VASP (r²SCAN) gives GaAs containing 1×10¹³ Si atoms/cm³ and strained by +0.26% a dopant ionization energy of 26.2 meV, a r_rms of 3.79 nm and a freeze-out temp. of 33.7 K.
r2SCAN predicts that the (115) surface of ZrIr4Pt2Al3 (P4/mmm) has a surface energy σ of 2.16 J m-2.
r2SCAN predicts that ThSF2 (Cmcm) has an E_form of -3.63 eV/atom.
rev-vdW-DF2 predicts that the trigonal PdO₂(0001) surface (P3̄m1) has an ionization potential of 7.61 eV.
r²SCAN+rVV10 predicts that rhombohedral K₃AsSe₄ (R3c) has a density ρ of 3.46 g/cm^3, an energy relative to competing phases of -14 meV atom⁻¹ and an E_coh of 3.05 eV/atom.
r²SCAN+rVV10 gives the orthorhombic MgHF(011) surface (Pmn2₁) a surface energy σ of 0.75 J m-2.
VASP (PBEsol) predicts that a Σ5(210) Al boundary containing Co and Ni solutes has a γ_GB of -0.284 J m-2, a solute segregation energy ΔE_seg of -0.998 eV per solute and a grain boundary excess volume per unit area of 0.658 Å.
r2SCAN gives the (100) surface of La2ON (I41/amd) a surface energy σ of 0.80 J m-2.